Simulation summary

## (100)-oriented TaVSi surface (P4/nmm), 5.3 Å slab
r²SCAN+SOC results
surface energy: 2.93 J/m2

## (100)-oriented BeCdSe2 surface (Pmn2_1), 11.7 Å slab
HISS results
remark: doubtful: it includes the strain energy of another functional's geometry
surface energy: 0.31 J/m2

## MgAg8Sn2 (C2/m), (100) surface, 14.6 Å film
HSEsol results
remark: doubtful: it includes the strain energy of another functional's geometry
surface energy: 0.84 J/m2

## (11-20)-oriented Ag2PdSn surface (P-6m2), 6.0 Å slab
HSE06 results
remark: doubtful: it includes the strain energy of another functional's geometry
surface energy: 0.59 J/m2

## (100)-oriented CdSn4Te5 surface (I4/m), 19.7 Å slab
PBEsol results
surface energy: 0.30 J/m2

## (10-11)-oriented PtAg surface (R-3m), 9.6 Å slab
r²SCAN results
surface energy: 1.38 J/m2

## (110)-oriented RbK2H2F surface (I4/mmm), 8.4 Å slab
PET-MAD-S 1.6+D3(BJ) (machine-learned potential) results
surface energy: 0.25 J/m2

## (100)-oriented WSi surface (P4/nmm), 11.0 Å slab
HSE06 results
remark: doubtful: it includes the strain energy of another functional's geometry
surface energy: 3.41 J/m2

## (100)-oriented K2CdSnS4 surface (I-4), 7.2 Å slab
r²SCAN results
surface energy: 0.26 J/m2

## RuCoCu2Al5 (Imm2), (010) surface, 6.2 Å film
PBEsol results
surface energy: 1.30 J/m2

## (11-20)-oriented alpha-CTa2 surface (P-3m1), 7.7 Å slab
rev-vdW-DF2 results
remark: doubtful: it includes the strain energy of another functional's geometry
surface energy: 3.86 J/m2

## (010)-oriented Cu2CdSiS3Se surface (Cm), 3.9 Å slab
HISS results
remark: doubtful: it includes the strain energy of another functional's geometry
surface energy: 0.49 J/m2